First-principles data

We ran r2SCAN meta-GGA on Ga2 Hf2 Ti1(100) (P4/mbm, tetragonal) (6.9 Å thick film) and found that its magnetic moment is 0.49 μB/atom. We ran r2SCAN meta-GGA on MnCo5 (P4/mmm) (remark: doubtful) and found that its magnetic moment is 2.00 μB/atom. When Cu2 P2 U1(11-20) (P-3m1, trigonal) (3.8 Å thick film) is calculated with r2SCAN meta-GGA, the magnetic moment is 0.47 μB/atom. When As1 Sb1 Se2 U2(010) (P21/m, monoclinic) (6.0 Å thick film) is calculated with r2SCAN meta-GGA, the magnetic moment is 0.78 μB/atom. We ran GGA-PBEsol on a (100)-cut slab of Al8 Ru1 (approx. thickness: 13 Å, orientation: {110} (parent cubic basis), substitution: Co for outermost Al) and found that its magnetic moment is 0.11 μB/atom. We ran HSE06 hybrid DFT on a nanosheet of Mn1 Pd1 Te2 (R3m, rhombohedral) (1 monolayer) and found that its magnetic moment is 1.00 μB/atom. We ran r2SCAN meta-GGA on Hf1 Mn2 Ta1(110) (P4/mmm, tetragonal) (6.5 Å thick film) and found that its magnetic moment is 0.77 μB/atom. We ran HSE06 hybrid DFT on the (100) surface of IrCo7Ni2 (C2/m) (6.2 Å film) and found that its magnetic moment is 1.64 μB/atom. We ran r2SCAN meta-GGA on Pu1 Sb1 Te1(100) (P4/nmm, tetragonal) (6.4 Å thick film) and found that its magnetic moment is 1.58 μB/atom. We ran HISS on Bi1 Cl6 Cs1 Mn1(11-20) (P312, trigonal) (13.7 Å thick film) and found that its magnetic moment is 0.56 μB/atom. We ran HSE06 hybrid DFT on a (110) film of Cs2Rh2NiS4 (about 8 Å thick (on the ordered crystal's own axes), with O for the outermost S) and found that its magnetic moment is 0.12 μB/atom. We ran LDA (VWN) on Cu1 Fe1 Pd2 (I4/mmm, tetragonal) and found that its magnetic moment is 0.94 μB/atom.